[DFT (PBEsol)] Si0.5Ge0.5(100), with OH on each dimer's Si and H on its Ge, on alternate sides of the row, band of the Ge-H stretch of GeH bonded to Ge and two Si (one mode per cell) at the reacting site after the step O-H* + Hf(NMe2)4 → O-Hf(NMe2)3* + HNMe2, 1.2 nm² cell (remark: not checked against measurements; one random arrangement of the alloy; the product may have lower forms): out-of-plane IR intensity per cell = 28 km/mol